Calculated properties

Q: What does r2SCAN give for V_O–S_O in α-quartz SiO2 (space group P3_221) (net spin 1 μB at charge +1 and 0 μB at charge 0, in a metastable form at charge +1) (remark: one charge is never the lowest (negative U); such energies were too low in their lab check)?
A: The photon energy of vertical emission on electron capture at charge +1, if radiative is 4.72 eV, the vertical photoionization energy for electron emission from charge state 0 is 6.57 eV and the Franck-Condon photoionization energy for hole release from charge +1 is 1.88 eV.

Task: estimate the LAK on r²SCAN geometries result for an H atom (neighbours Zn at 1.54 Å (which has 3 O), In at 2.31 Å (6 O); nearest O at 2.47 and 2.55 Å) at an O vacancy holding one H (charge 0; as H on metal; the missing O was bonded to 2 In and 1 Zn; nearest metals In at 1.8 Å, In at 1.9 Å, Zn at 2.2 Å, Zn at 2.5 Å and In at 3.5 Å) in low-density a-InGaZnO4 (ρ = 5.24 g/cm³) (remark: a learned potential made the glass; this form is never the stable one in HSE06).
Answer: s-orbital spin population in the atom's PAW sphere 0.002 electrons